At the r2SCAN meta-GGA level, hexagonal TmCo3B2 in #191 shows a calculated density of 9.70 g/cm³, an energy above the lowest-energy combination of other phases of 7 meV atom⁻¹ and a DOS at EF of 0.34 per eV per atom.

At the r2SCAN meta-GGA level, monoclinic H2B2P2O7 in #5 shows a calculated density of 2.35 g/cm³, an energy above the lowest-energy combination of other phases of 39 meV atom⁻¹ and a cohesive energy per atom of 5.35 eV atom⁻¹.